Simulation summary

Task: estimate the r2SCAN result for orthorhombic Sm3NbO7 in C222_1.
Answer: hydrostatic piezoelectric coefficient 0.0 pC/N, largest piezoelectric shear coefficient 8.4 pC/N and largest coupling of a shear thickness vibration 0.6 %

Q: What does r2SCAN give for Na2TiSi4O11 in I4?
A: The hydrostatic piezoelectric coefficient is 3.8 pC/N, the least principal strain coefficient in a field along the polar axis is -0.4 pC/N, the largest piezoelectric shear coefficient is 3.9 pC/N and the largest coupling of a shear thickness vibration is 1.1 %.